First-principles data

Task: estimate the ωB97M-V/SMD//B3LYP-D4 result for the HF/H₃PO₄-driven aqueous cleavage of the Si-O bond in the SiO_xN_y model cluster Si(NH₂)₂(OH)-OSiH₃ (3 additional explicit water molecules, 1 M preassociated etchant, associative pathway) (remark: this method missed its lab check).
Answer: relative electronic energy of the H-transfer transition state TS4 (separated reactants as zero) -164.5 kJ mol⁻¹, electronic energy of INT4 (adduct) relative to the separated reactants -167.2 kJ mol⁻¹, fifth transition-state electronic energy relative to separated reactants (H-transfer step) -157.3 kJ mol⁻¹, electronic energy change from the separated reactants to the fifth intermediate (an adduct) -158.2 kJ mol⁻¹, electronic energy of transition state 6 with respect to the isolated reactants, Si-O cleavage -137.8 kJ mol⁻¹ and relative electronic energy of the product complex (separated reactants set to zero) -160.4 kJ mol⁻¹